Within PET-OMat-S (machine-learned potential), FeCo8 [I4/mmm] (+1.6% uniaxial strain along [100]) is found to have an energy relative to the unstrained cell of 1.851 meV/atom and a uniaxial stress, positive in tension of 3.267 GPa. Within LDA, Cs3Cl2Br [P-6m2] (uniaxial strain ε = +0.8% along [0001]) is found to have an energy relative to the unstrained cell of 0.200 meV/atom and a uniaxial stress, positive in tension of 0.202 GPa. Within MACE-MPA-0+D3(BJ) (machine-learned potential), CuAlF6 [P-3] (-1.6% biaxial strain in the (0001) plane) is found to have an energy relative to the unstrained cell of 1.165 meV/atom and a mean in-plane stress, positive in tension of -1.053 GPa. BiTeS [C2/m] ((001) plane strained biaxially by -2%) was studied in PBEsol, where its energy relative to the unstrained cell equals 5.705 meV/atom and its mean in-plane stress, positive in tension equals -1.621 GPa. Within r2SCAN, cubic antiperovskite Ba3SnO ((110) plane strained biaxially by +3.6%) is found to have an energy relative to the unstrained cell of 20.97 meV/atom and a mean in-plane stress, positive in tension of 2.762 GPa. Within BEEF-vdW, Ge6Se5Te [C2/m] (uniaxial strain ε = -0.5% along [010]) is found to have an energy relative to the unstrained cell of 0.151 meV/atom and a uniaxial stress, positive in tension of -0.355 GPa. Within GFN1-xTB (tight binding), the nickel silicide Ni3Si [Pm-3m] (+1.2% shear deformation between [110] and [001]) is found to have an energy relative to the unstrained cell of 0.113 meV/atom and a shear stress of 0.215 GPa. chalcopyrite CdSnAs2 [I-42d] (+3% biaxial strain in the (001) plane, other dimensions held) was studied in AM05, where its energy relative to the unstrained cell equals 16.78 meV/atom and its mean in-plane stress, positive in tension equals 3.015 GPa. MgLa3Ru [Pm-3m] (+1% biaxial strain in the (001) plane) was studied in PET-MAD-S 1.6 (machine-learned potential), where its energy relative to the unstrained cell equals 0.883 meV/atom and its mean in-plane stress, positive in tension equals 0.423 GPa. Within PET-OMat-S (machine-learned potential), TiWCo9Cu intermetallic [R3m] (uniaxial strain ε = +0.75% along [1-100]) is found to have an energy relative to the unstrained cell of 0.481 meV/atom and a uniaxial stress, positive in tension of 1.768 GPa. the hafnium telluride HfTe5 [Cmcm] (uniaxial strain ε = +3% along [001]) was studied in rev-vdW-DF2, where its energy relative to the unstrained cell equals 5.201 meV/atom and its uniaxial stress, positive in tension equals 1.737 GPa. Within MACE-MPA-0 (machine-learned potential), Cr5Ir intermetallic [P4/mmm] ((001) plane strained biaxially by +3%) is found to have an energy relative to the unstrained cell of 18.82 meV/atom and a mean in-plane stress, positive in tension of 8.136 GPa. the iridium indium oxide IrIn6O12 [R-3] (uniaxial [0001] strain of +1%, laterally clamped) was studied in PBEsol, where its energy relative to the unstrained cell equals 0.774 meV/atom and its uniaxial stress, positive in tension equals 2.465 GPa. Within PET-OMat-S (machine-learned potential), Li3GaN2 [Ia-3] (-2% biaxial strain in the (110) plane) is found to have an energy relative to the unstrained cell of 5.866 meV/atom and a mean in-plane stress, positive in tension of -5.161 GPa. Within PET-OMAD-S+D3(BJ) (machine-learned potential), ilmenite CdSnO3 (uniaxial strain ε = +1% along [11-20]) is found to have an energy relative to the unstrained cell of 0.654 meV/atom and a uniaxial stress, positive in tension of 1.663 GPa. MgTi3Ru4 intermetallic [R-3m] (ε_biax = +2% in the (0001) plane, all other strains zero) was studied in PET-OMat-S (machine-learned potential), where its energy relative to the unstrained cell equals 14.14 meV/atom and its mean in-plane stress, positive in tension equals 7.356 GPa. Within SevenNet-l3i5 (machine-learned potential), the barium nickel palladium phosphide BaNiPdP4 [I-4m2] (uniaxial strain ε = -0.5% along [100]) is found to have an energy relative to the unstrained cell of 0.141 meV/atom and a uniaxial stress, positive in tension of -0.481 GPa. Hg5S3Se2 [Cm] (uniaxial strain ε = +1.6% along [010]) was studied in vdW-DF-C09, where its energy relative to the unstrained cell equals 0.670 meV/atom and its uniaxial stress, positive in tension equals 0.491 GPa. Within PBEsol, Ba2HfOS3 [Immm] ((001) plane strained biaxially by +1%) is found to have an energy relative to the unstrained cell of 2.766 meV/atom and a mean in-plane stress, positive in tension of 1.915 GPa. Within r2SCAN, BaSbO3 [C2/m] (uniaxial strain ε = +2.25% along [001]) is found to have an energy relative to the unstrained cell of 3.798 meV/atom and a uniaxial stress, positive in tension of 3.704 GPa. Within MACE-MPA-0+D3(BJ) (machine-learned potential), Hf2Zr2S7Se [P3m1] (uniaxial strain ε = +1% along [0001]) is found to have an energy relative to the unstrained cell of 0.296 meV/atom and a uniaxial stress, positive in tension of 0.406 GPa. gamma-SeO2 [Pmc21] ((001) plane strained biaxially by -3%) was studied in rev-vdW-DF2, where its energy relative to the unstrained cell equals 7.181 meV/atom and its mean in-plane stress, positive in tension equals -2.553 GPa. ZnAl4As4S [R3m] ((0001) plane strained biaxially by -3.6%) was studied in MACE-MPA-0+D3(BJ) (machine-learned potential), where its energy relative to the unstrained cell equals 29.23 meV/atom and its mean in-plane stress, positive in tension equals -6.031 GPa. the vanadium molybdenum niobium oxide VMo2NbO8 [P2/m] ((100) plane strained biaxially by +1%) was studied in PET-MAD-S 1.6 (machine-learned potential), where its energy relative to the unstrained cell equals 1.661 meV/atom and its mean in-plane stress, positive in tension equals 2.450 GPa.